Q: What does r2SCAN+U give for Li₃MnV(PO₄)₂F₂ in P1̄?
A: The cell volume per atom is 10.6 A^3/atom.

Q: What does r²SCAN give for Ti₃Nb₂Ge₃ in P6₃/mcm?
A: The real part ε1 of the complex permittivity for 633 nm light is 0.75 and the imaginary part of the dielectric function at 633 nm is 22.

Task: estimate the r2SCAN+rVV10 result for Cs₃LiCu₂Br₈ in P3̄m1.
Answer: copper site moment 0.48 μB

Q: What does r²SCAN give for ScCuZn₄ in Pmma?
A: The intensity reflection coefficient at 450 nm is 57 %, the intensity reflection coefficient at 550 nm is 58 %, the intensity reflection coefficient at 633 nm is 59 % and the intensity reflection coefficient at 650 nm is 59 %.

Task: estimate the r²SCAN result for BiScTeO6 in P-31c.
Answer: EFG Vzz (Bi) -5.67 ×10²¹ V/m², η of the EFG at Bi 0.00, Bi quadrupolar coupling constant CQ (absolute value) 57.9 MHz, Bi NQR frequency ν_NQR (highest line) 9.65 MHz, EFG Vzz (Sc) 3.16 ×10²¹ V/m² and η of the EFG at Sc 0.00

Q: What does r²SCAN give for La6RhSn2 in P-62m?
A: The N(EF) with SOC is 0.97 per eV per atom.

Task: estimate the r2SCAN+rVV10 result for CePdI6 in P-31m.
Answer: theoretical energy band gap 0.47 eV

Q: What does r²SCAN give for Mg6Rh2Pt in P42/mnm?
A: The Fermi-level density of states is 0.44 per eV per atom.